First-principles data

When Cd3Hg3Be5ZnS12 in P31m is calculated with DFT-LDA (remark: doubtful: it includes the strain energy of another functional's geometry), the alloy formation enthalpy from the P3m1 parent compounds CdHgZn2S4 and CdHgBe2S4 is -1.461 meV per atom.